Simulation summary

Pr5W10Si10C3 in Cmmm, No. 65, (021) surface by DFT-r2SCAN => surface energy 1.84 J/m^2
Sc7As5Te2 in R-3m, No. 166, (01-18) surface by DFT-PBEsol => surface energy 1.03 J/m^2
CsAu2Cd2 in I4/mmm, No. 139, (105) surface by r²SCAN+rVV10 => surface energy 0.57 J/m^2
Pb2SnGeTe4 in Cm, (010) surface by DFT-r2SCAN => surface energy 0.30 J/m^2
Li5AgIn4Al2Te12 in I-4, No. 82, (106) surface by DFT-r2SCAN => surface energy 0.37 J/m^2
ordered Ge0.5Si2.5As2 in C2/m, No. 12, (201) surface by DFT-r2SCAN => surface energy 0.27 J/m^2
Zn2Sc2O5 in R3m, No. 160, (01-18) surface by DFT-r2SCAN => surface energy 1.11 J/m^2
C49 TiSi2 in Cmcm, (101) surface by DFT-r2SCAN => surface energy 1.72 J/m^2
Fe3Co2Ir3 in R-3m, No. 166, (11-20) surface by DFT-r2SCAN => surface energy 2.36 J/m^2
CaMg2P2 in P-3m1, No. 164, (10-11) surface by DFT-r2SCAN => surface energy 0.67 J/m^2
ordered Hf0.75Ti0.25PtSn in P-43m, No. 215, (111) surface by DFT-r2SCAN => surface energy 1.72 J/m^2
germanium diiodide (GeI2) in R-3m, No. 166, (10-17) surface by r²SCAN+rVV10 => surface energy 0.20 J/m^2